ωB97M-V/SMD//B3LYP-D4 with no outer waters predicts that the aqueous conversion of [Ba(H2PO4)(H2O)8]⁺ (tricapped trigonal prismatic, singlet, ligand bound by 1 phosphoryl O, protonated at phosphoryl O ×2) to [Ba(H2PO4)(H2O)8]⁺ (tricapped trigonal prismatic, singlet, ligand bound by 1 phosphoryl OH, protonated at coordinated phosphoryl O and phosphoryl O) (ligand, in any protonation state: phosphate) (remark: not checked against measurements) has a ΔG°(25 °C) of -1.7 kJ mol⁻¹.

ωB97M-V/SMD//B3LYP-D4 with no outer waters gives the aqueous conversion of [Ga(C4H2O4)(H2O)4]⁺ (octahedral, singlet, ligand bound by 2 carboxyl O) to [Ga(C4H2O4)(H2O)5]⁺ (octahedral, singlet, ligand bound by 1 carboxyl O) (balanced by liquid water; ligand, in any protonation state: maleate) (remark: not checked against measurements) a ΔG°(25 °C) of 5.7 kJ mol⁻¹.

LC-ωPBE-D3(BJ)/SMD//B3LYP-D4 with no outer waters predicts that the aqueous conversion of HP2O7³⁻ (singlet, protonated at phosphoryl O) to HP2O7³⁻ (singlet, closed by a hydrogen bond from an acidic OH to another of its oxygens, protonated at phosphoryl O) (ligand, in any protonation state: pyrophosphate) (remark: not checked against measurements) has a ΔG°(25 °C) of -15.7 kJ mol⁻¹.

r2SCAN-D4/SMD//B3LYP-D4 with no outer waters predicts that the aqueous conversion of [Mg(NO3)(H2O)5]⁺ (octahedral, singlet, ligand bound by 1 O) to [Mg(NO3)(H2O)4]⁺ (octahedral, singlet, ligand bound by 2 O) (balanced by liquid water; ligand, in any protonation state: nitrate) (remark: not checked against measurements) has a ΔG°(25 °C) of 5.3 kJ mol⁻¹.

r2SCAN-D4/SMD//B3LYP-D4 with no outer waters predicts that the aqueous conversion of [CoCl3(OH)(H2O)2]⁻ (octahedral, singlet) to [CoCl3(OH)(H2O)]⁻ (trigonal bipyramidal, quintet) (balanced by liquid water) (remark: not checked against measurements; a closed shell was kept, though an open one is lower) has a ΔG°(25 °C) of -35.1 kJ mol⁻¹.

LC-ωPBE-D3(BJ)/SMD//B3LYP-D4 with no outer waters gives the aqueous conversion of [ZrBr(OH)3(H2O)2] (distorted octahedral, singlet) to [ZrBr(OH)3(H2O)3] (pentagonal bipyramidal, singlet) (liquid water as the balancing species) (remark: not checked against measurements) a ΔG°(25 °C) of 45.7 kJ mol⁻¹.

LC-ωPBE-D3(BJ)/SMD//B3LYP-D4 with no outer waters predicts that the aqueous conversion of [Ga(C2H8N2)(OH)(H2O)3]²⁺ (octahedral, singlet, ligand bound by 2 amine N) to [Ga(C2H8N2)(OH)(H2O)2]²⁺ (trigonal bipyramidal, singlet, ligand bound by 2 amine N) (balanced by liquid water; ligand, in any protonation state: ethylenediamine) (remark: not checked against measurements) has a ΔG°(25 °C) of 8.2 kJ mol⁻¹.

LC-ωPBE-D3(BJ)/SMD//B3LYP-D4 with no outer waters gives the aqueous conversion of [NiF2(OH)(H2O)3]⁻ (distorted octahedral, triplet) to [NiF2(OH)(H2O)2]⁻ (square pyramidal, triplet) (liquid water as the balancing species) (remark: not checked against measurements) a ΔG°(25 °C) of -4.0 kJ mol⁻¹.

ωB97M-V/SMD//B3LYP-D4 with 12 explicit outer waters and a learned potential's vibrations predicts that the aqueous conversion of [In(C6H6O7)(H2O)4]⁺ (capped trigonal prismatic, singlet, ligand bound by 1 alcohol OH and 2 carboxyl O, protonated at carboxyl O and coordinated alcohol O) to [In(C6H6O7)(H2O)3]⁺ (octahedral, singlet, ligand bound by 1 alcohol OH and 2 carboxyl O, protonated at carboxyl O and coordinated alcohol O) (balanced by liquid water; ligand, in any protonation state: citrate) (remark: not checked against measurements; unsure by about 10 kJ/mol) has a ΔG°(25 °C) of 19.0 kJ mol⁻¹.

r2SCAN-D4/SMD//B3LYP-D4 with no outer waters gives the aqueous conversion of [Bi(C2H5NO2)(OH)(H2O)3]²⁺ (distorted pentagonal pyramidal, singlet, ligand bound by 2 carboxyl O, protonated at amine N) to [Bi(C2H4NO2)(H2O)5]²⁺ (pentagonal bipyramidal, singlet, ligand bound by 1 amine N and 1 carboxyl O) (balanced by liquid water; ligand, in any protonation state: glycinate) (remark: not checked against measurements) a ΔG°(25 °C) of 13.7 kJ mol⁻¹.

PBE0-D3(BJ)/SMD//B3LYP-D4 with no outer waters gives the aqueous conversion of [Cu(C3H6NO3)(H2O)4]⁺ (octahedral, doublet, ligand bound by 1 amine N and 1 carboxyl O, protonated at alcohol O) to [Cu(C3H6NO3)(H2O)2]⁺ (square pyramidal, doublet, ligand bound by 1 alcohol OH, 1 amine N and 1 carboxyl O, protonated at coordinated alcohol O) (balanced by liquid water; ligand, in any protonation state: L-serinate) (remark: not checked against measurements) a ΔG°(25 °C) of 2.1 kJ mol⁻¹.

LC-ωPBE-D3(BJ)/SMD//B3LYP-D4 with no outer waters predicts that the aqueous conversion of [Fe(C3H7NO2)(OH)(H2O)4]²⁺ (octahedral, sextet, ligand bound by 1 carboxyl O, protonated at amine N) to [Fe(C3H6NO2)(H2O)4]²⁺ (octahedral, sextet, ligand bound by 1 amine N and 1 carboxyl O) (balanced by liquid water; ligand, in any protonation state: L-alaninate) (remark: not checked against measurements) has a ΔG°(25 °C) of 4.2 kJ mol⁻¹.

r2SCAN-D4/SMD//B3LYP-D4 with no outer waters gives the transformation of the [ZnF2(H2O)4] octahedron into the [ZnF2(H2O)3] trigonal bipyramid in water (spin multiplicity 1 for both) (liquid water as the balancing species) (remark: not checked against measurements) a ΔG°(25 °C) of -2.1 kJ mol⁻¹.

PBE0-D3(BJ)/SMD//B3LYP-D4 with no outer waters gives the aqueous conversion of [RuF(H2O)5]³⁺ (octahedral, triplet) to [RuF(H2O)5]³⁺ (octahedral, singlet) (remark: not checked against measurements) a ΔG°(25 °C) of 80.9 kJ mol⁻¹.

ωB97M-V/SMD//B3LYP-D4 with no outer waters predicts that the aqueous conversion of [Ru(HPO4)(H2O)5]⁺ (octahedral, doublet, ligand bound by 1 phosphoryl O, protonated at phosphoryl O) to [Ru(H2PO4)(OH)(H2O)4]⁺ (octahedral, doublet, ligand bound by 1 phosphoryl O, protonated at phosphoryl O ×2) (balanced by liquid water; ligand, in any protonation state: phosphate) (remark: not checked against measurements) has a ΔG°(25 °C) of -10.4 kJ mol⁻¹.

LC-ωPBE-D3(BJ)/SMD//B3LYP-D4 with no outer waters predicts that the aqueous conversion of C4H7NO4 (singlet, closed by a hydrogen bond from an acidic OH to another of its oxygens, protonated at amine N and carboxyl O) to C4H7NO4 (singlet, protonated at amine N and carboxyl O) (ligand, in any protonation state: L-aspartate) (remark: not checked against measurements) has a ΔG°(25 °C) of 8.9 kJ mol⁻¹.